Computed values

Crystal & Symmetry & Case & Theory & Maximum power factor divided by relaxation time at room temperature [×10¹⁰ W/(m K² s)] & Maximum power factor divided by relaxation time at 600 K [×10¹⁰ W/(m K² s)] & Maximum power factor divided by relaxation time at 900 K [×10¹⁰ W/(m K² s)] \\
\hline
CdZn2Se3 & Cc & electrons & r²SCAN + spin-orbit coupling & 1.4 & 3.7 & 6.6 \\